First-principles data

Task: estimate the DFT-r2SCAN result for HfTiAg2Ge4 in P4mm.
Answer: Drude plasma frequency 3.99 eV, rms Fermi velocity ⟨v_F²⟩^(1/2) 5.04 ×10⁵ m/s, ρλ 16.8 ×10⁻¹⁶ Ω m², minimum plasma frequency 3.42 eV, highest plasma frequency ω_p in any direction 4.24 eV and best-axis ρλ 15.4 ×10⁻¹⁶ Ω m²